formula  space group  case  functional  result
monoclinic In2Ga2AsSb3  Cm  biaxial ε∥ = +0.5%, (001) plane  GGA-PBEsol  energy relative to the unstrained cell 0.380 meV/atom; mean in-plane stress, positive in tension 0.413 GPa
hexagonal zinc telluride  P6_3mc  uniaxially strained by -2% along [0001]  GGA-PBEsol  energy relative to the unstrained cell 3.605 meV/atom